RPBE//r2SCAN+rVV10 predicts that the etch step (*O)2(*S)SiF + H(g) → (*O)2SiHF + *S• (H• breaking the Si-S back bond, from the Si side; S in place of one of the site's O neighbours) on (101)-oriented α-cristobalite SiO2 with 4.9 single surface silanol groups per square nanometer (1.63 nm² slab model) (remark: not checked against measurements) has an energy of adsorption before reaction (negative = favourable) of 0.08 eV and a reaction energy ΔEr (product relative to isolated reactants) of 0.42 eV. rev-vdW-DF2//r2SCAN+rVV10 gives the reaction N-H* + SiH2(NEt2)2 → N-SiH2(NEt2)* + HNEt2 (first ligand exchange) on NH2/H-terminated Si(100)-(2×1) (one of each per dimer, all NH2 on the same side of the dimer row) (lateral cell size 1.18 nm²) (remark: not checked against measurements) a pre-reaction adsorption energy (negative = energetically favorable) of -0.67 eV, a reaction energy from separated reactants to separated products of 0.19 eV and an E(separated products) − E(separated reactants) at the best site found of -0.48 eV.